Calculated properties

* Al$_5$CuMoNb (Pmm2, #25): hybrid DFT (HSE06) calculated band gap 0.00 eV
* F$_2$O$_2$SbY (P$\bar{4}$m2, #115): DD-r²SCANH calculated band gap 2.51 eV
* K$_2$LiNaS$_4$Zn$_2$ (C222, #21): HISS calculated band gap 3.73 eV
* Sm2ZnAl (P4/mmm, No. 123): PBEsol+SOC calculated band gap 0.00 eV